Simulation summary

1. FeCoPtNi (space group Pmmm), +1% biaxial strain in the (001) plane, other dimensions held: PBEsol mean distance to the closest neighbouring atom 2.568 Å, smallest first-neighbour distance of iron 2.568 Å, maximum first-shell Fe–neighbour separation r_max 2.591 Å